## clean diamond(001)-2×1, neutral Si atom on C's site, 1.01 nm² cell
r²SCAN+rVV10 results
remark: includes a rearrangement of the surface; its electronic state is in doubt
mean length of the Si atom's bonds to the host (in the top atomic layer): 1.91 Å